DFT results

## WN2 (space group P6422)
r²SCAN results
high-frequency dielectric constant: 9.00
phonon contribution to the static permittivity: 12.8
refraction index: 3.00
birefringence Δn: 0.174
reflectance in the transparent region below the gap: 0.250
electronic polarizability volume: 10.8 Å³ per formula unit

## K2BiF5 (space group Pnma)
HSE results
high-frequency dielectric constant: 2.27
refraction index: 1.51
birefringence Δn: 0.054
reflectance in the transparent region below the gap: 0.041
electronic polarizability volume: 9.89 Å³ per formula unit

## NbF4 (space group I4/mmm)
HSE results
high-frequency dielectric constant: 2.67
refraction index: 1.63
birefringence Δn: 0.046
reflectance in the transparent region below the gap: 0.058
electronic polarizability volume: 5.59 Å³ per formula unit

## Gd2Ti2O7 (space group Cmc21)
r2SCAN and HSE06 results
high-frequency dielectric constant: 4.58
phonon contribution to the static permittivity: 32.3
refraction index: 2.14
birefringence Δn: 0.030
reflectance in the transparent region below the gap: 0.132
electronic polarizability volume: 17.2 Å³ per formula unit
experiment: Gd2Ti2O7 (Fd-3m): refractive index 2.34 (film, approximate)

## NiRe2O8 (space group C2/m)
r2SCAN+U+rVV10 and HSE06 results
high-frequency dielectric constant: 3.27
phonon contribution to the static permittivity: 1.65
refraction index: 1.81
birefringence Δn: 0.077
reflectance in the transparent region below the gap: 0.083
electronic polarizability volume: 16.1 Å³ per formula unit

## GaAl3N4 (space group P-43m)
HSE results
high-frequency dielectric constant: 4.43
refraction index: 2.10
birefringence Δn: 0.000
reflectance in the transparent region below the gap: 0.127
electronic polarizability volume: 10.9 Å³ per formula unit

## BaAgAlF6 (space group P312)
HSE results
high-frequency dielectric constant: 2.10
refraction index: 1.45
birefringence Δn: 0.024
reflectance in the transparent region below the gap: 0.033
electronic polarizability volume: 9.34 Å³ per formula unit

## SrSeO3 (space group P21/c)
r²SCAN results
high-frequency dielectric constant: 3.10
phonon contribution to the static permittivity: 4.97
refraction index: 1.76
birefringence Δn: 0.118
reflectance in the transparent region below the gap: 0.076
electronic polarizability volume: 7.87 Å³ per formula unit

## NiSiF6 (space group R-3)
r2SCAN+U and HSE06 results
high-frequency dielectric constant: 2.10
phonon contribution to the static permittivity: 2.53
refraction index: 1.45
birefringence Δn: 0.007
reflectance in the transparent region below the gap: 0.034
electronic polarizability volume: 5.54 Å³ per formula unit

## LiScS2 (space group R-3m)
HSE results
high-frequency dielectric constant: 5.77
refraction index: 2.40
birefringence Δn: 0.274
reflectance in the transparent region below the gap: 0.170
electronic polarizability volume: 10.5 Å³ per formula unit

## Y2NiPtO6 (space group P21/c)
r2SCAN+U and HSE06 results
high-frequency dielectric constant: 5.07
phonon contribution to the static permittivity: 9.73
refraction index: 2.25
birefringence Δn: 0.069
reflectance in the transparent region below the gap: 0.148
electronic polarizability volume: 15.7 Å³ per formula unit

## willemite (Zn2SiO4)
r²SCAN results
high-frequency dielectric constant: 2.97
phonon contribution to the static permittivity: 3.90
refraction index: 1.72
birefringence Δn: 0.030
reflectance in the transparent region below the gap: 0.071
electronic polarizability volume: 8.23 Å³ per formula unit
experiment: refractive index 1.691 (willemite, at 589 nm), size of the birefringence 0.02 (rhombohedral)